With LDA (VWN)+U, we obtain for a 2D slab of NiClBr (two monolayers stacked with a 180° twist, chlorine above nickel) a largest spin moment on one atom of 1.665 μB.